DFT results

Rh(cyclo-CCHCHCHCH)(C2H4)2 adsorbed on the Rh(100) surface
functional: rev-vdW-DF2
remark: an adsorbate's ring lies on the surface, and has nearly left its metal
shortest Rh(adsorbate)–Rh(surface) bond length: 2.64 Å
minimum adsorbate–surface C–Rh distance: 2.02 Å
minimum adsorbate–surface H–Rh distance: 1.92 Å
largest Rh-C bond length inside the adsorbate: 2.18 Å
d_max(C-C) within the adsorbate: 1.49 Å
C–H bond length in the adsorbate: 1.16 Å